First-principles data

Y4AlZn5 [Amm2, No. 38] by DFT (PBEsol) → near-Fermi-level density of states (DOS, window half-width ≈ 0.4 eV) 0.833 states/eV per atom, energy of mixing ΔE_mix (reference states: Y2Al3 and Y2Zn3, both in space group Cmcm) -4.840 meV atom⁻¹
Ba2SnGe [P21/m, No. 11] by BEEF-vdW → near-Fermi-level density of states (DOS, window half-width ≈ 0.4 eV) 0.504 states/eV per atom
Ge10Si5C [P1, No. 1], neutral silicon monovacancy (VSi) (site 3 of 5), 32-atom cell by HSE06 hybrid DFT → near-Fermi-level density of states (DOS, window half-width ≈ 0.4 eV) 0.117 states/eV per atom
Ba2Sr3Ga5Sn [P-6m2], In substituting for Sn, 1 in 4 by r2SCAN meta-GGA (remark: doubtful) → near-Fermi-level density of states (DOS, window half-width ≈ 0.4 eV) 0.354 states/eV per atom
Sc3Hf3MnTeSe [P-6] by rVV10 → near-Fermi-level density of states (DOS, window half-width ≈ 0.4 eV) 1.002 states/eV per atom, near-E_F spin polarization -0.60 %, frequency of the highest optical mode at Γ in the computed cell 231.6 cm-1, maximum atom-resolved spin moment 0.758 Bohr magnetons, magnetocrystalline anisotropy energy (MAE, easy axis positive) -0.029 meV atom⁻¹, MAE density (easy axis if positive) -0.225 MJ/m³
Fe5CoPt4 [Pmmm, No. 47] by HSE06 hybrid DFT (remark: doubtful: the cells may be in different spin or electronic states, so their differences needn't come from the stated change) → near-Fermi-level density of states (DOS, window half-width ≈ 0.4 eV) 0.383 states/eV per atom, near-E_F spin polarization -53.44 %
Ca2Au9Sn [C2/m, No. 12], palladium atom occupying a gold lattice site (PdAu) (6-fold site), 1 in 27 by DFT (PBEsol) → near-Fermi-level density of states (DOS, window half-width ≈ 0.4 eV) 0.367 states/eV per atom
Pd3Cu13 [Amm2, No. 38], neutral palladium-on-copper antisite (PdCu) (site 5 of 7), 32-atom cell by DFT-LDA → near-Fermi-level density of states (DOS, window half-width ≈ 0.4 eV) 0.322 states/eV per atom
Ta2AlC MAX phase [P63/mmc] by r2SCAN meta-GGA → near-Fermi-level density of states (DOS, window half-width ≈ 0.4 eV) 0.297 states/eV per atom
Ca5InSi2 [Fmmm, No. 69], neutral nitrogen interstitial (N(i)), 32-atom cell by HISS → near-Fermi-level density of states (DOS, window half-width ≈ 0.4 eV) 0.402 states/eV per atom
Pd3RhNi4As2P2 [I4mm, No. 107] by r2SCAN meta-GGA → near-Fermi-level density of states (DOS, window half-width ≈ 0.4 eV) 0.557 states/eV per atom, Voigt–Reuss–Hill shear modulus 21.38 GPa, VRH Young's modulus 61.65 GPa, frequency of the highest optical mode at Γ in the computed cell 408.7 cm-1, energy of mixing ΔE_mix (reference states: Rh2Ni2AsP and Pd2Ni2AsP, both in space group P4mm) 9.577 meV atom⁻¹, Poisson's ratio (Voigt–Reuss–Hill average) 0.442
LaRh2Zn3 [P6/mmm, No. 191], neutral rhodium monovacancy (VRh), 36-atom cell by HSEsol → near-Fermi-level density of states (DOS, window half-width ≈ 0.4 eV) 0.404 states/eV per atom